Computed values

Crystal	Case	Theory	Ionization potential [eV]
indium nitride	(10-10)-oriented surface, t_film = 12.4 Å	r2SCAN	5.29